Calculated properties

1. ScBiO3 (Cc): DFT (PBE) calculated energy band gap 2.7 eV
2. manganochromite (manganese chromite), at the lattice parameters of CuCr2O4: DFT (PBEsol) mean NN distance 1.963 Å, mean bond length between the Mn site and its 4 nearest neighbours 1.964 Å